HSE06+D3 gives ordered ZrS0.2Se1.8 (P3m1) (under 4.5 GPa pressure) a calculated direct band gap of 1.302 eV.

PET-MAD-S 1.6 (machine-learned potential) gives BePb4SSe4 (I4/m) (remark: without LO-TO splitting) a top zone-centre optical mode of 264 1/cm.

MACE-MPA-0 (machine-learned potential) gives monoclinic wolframite scandium niobate a B0 of 156 GPa.

RS-DDH gives Ca4Zr3O10 (I4/mmm) a calculated bandgap of 5.51 eV.

PBEsol gives CsCuSe (Cmcm) a volume of 35.4 A^3/atom.

MGGAC predicts that Na2InBiCl6 (R3) (fixed Na2InBiBr6 cell) (remark: doubtful) has an electron band mass of 1.16 m_0.

SCAN predicts that Hf2ZnC (P6_3/mmc) has a density of electronic states g(E) within roughly 0.2 eV on either side of the Fermi level of 0.545 states/eV per atom.

PBEsol+DMFT predicts that CaSc2Ni (P4/mmm) has a largest persistent d-electron local moment in the paramagnet of 0.085 Bohr magnetons, a highest instantaneous on-site magnetic moment of the d electrons of 1.028 Bohr magnetons and a quasiparticle mass enhancement of 1.068.

HSEsol gives RuCu2Al4 (Cmmm) a calculated bandgap of 0.00 eV.

PBEsol predicts that YZrPt6 (P4/mmm) has a c33 of 316.0 GPa, a c44 of 120.5 GPa, a Voigt-Reuss-Hill Poisson ratio ν_VRH of 0.304, an aggregate compressional wave velocity VP of 4.537 km/s, a vt (polycrystal) of 2.408 km/s and an elastic-constant Debye temperature TD of 315.6 K.

r²SCAN predicts that Mn3Fe2Co2 (Fmmm) (under 1.5 GPa pressure) has a density of electronic states g(E) within roughly 0.2 eV on either side of the Fermi level of 0.630 states/eV per atom, an electron spin polarization in an energy window around EF of -52.60 % and a largest local magnetic moment (spin contribution) of 3.650 Bohr magnetons.

PBEsol gives beta-USi2 (P6/mmm) (+3% biaxial strain in the (10-10) plane) a min. optical phonon freq. at Γ (imag. as negative) of 166.7 1/cm.

r²SCAN predicts that Ga2AlP2As (Pmm2) has an a of 3.909 Å, a b-axis length of 3.910 Å, a c-axis length of 16.58 Å, a D_calc of 3.976 g/cm^3 and an average nearest-neighbor distance of 2.384 Å.

PET-MAD-S 1.6 (machine-learned potential) gives ordered ZnSe0.2Te0.8 (I-4) a formation energy of -0.64 eV atom⁻¹.

PET-OMat-S (machine-learned potential) gives LaFe2BiO6 (R-3) (remark: not the ground state) a Voigt–Reuss–Hill shear modulus of 46.26 GPa, an E_VRH of 123.0 GPa, a c11 of 208.8 GPa, a c12 of 101.3 GPa, a c13 of 74.65 GPa and a c33 of 172.4 GPa.

HSE06 gives Mg2CdZnS4 (P3m1) an electron band mass of 0.24 m_0.

SevenNet-l3i5 (machine-learned potential) gives Sr6IrO (P-31m) a volume of 39.4 A^3/atom.

PBEsol gives Ti3Ni4 (R-3) (under 3 GPa pressure) a density of electronic states g(E) within roughly 0.4 eV on either side of the Fermi level of 0.884 states/eV per atom.

PET-OMat-S (machine-learned potential) predicts that ZrScTi2Ni8In4 (I4/mmm) has a min. optical phonon freq. at Γ (imag. as negative) of 47.69 1/cm.

r²SCAN gives Mg5RhAg (P4/mmm) a volume of 19.6 A^3/atom.

r²SCAN predicts that Ti3Te4 (R-3) (-1% biaxial strain in the (0001) plane) has an a of 10.66 Å, a c-axis length of 12.17 Å, a D_calc of 5.437 g/cm^3, an average nearest-neighbor distance of 2.710 Å, a shortest Te–neighbor distance in the first coordination shell of 2.706 Å and a first-shell Te bond distance (max.) of 2.888 Å.

MS1 predicts that W5Mo4 (I4/mmm) (uniaxially strained by +4.5% along [110]) has a calculated bandgap of 0.00 eV.

PET-MAD-S 1.6 (machine-learned potential) predicts that Mg4Sc6HfZr (I4/mmm) ((001) in-plane biaxial strain of +2%) has a volume of 23.9 A^3/atom.

GAM predicts that copper indium diselenide (CuInSe2) (R-3m) has a density of electronic states g(E) within roughly 0.4 eV on either side of the Fermi level of 0.411 states/eV per atom.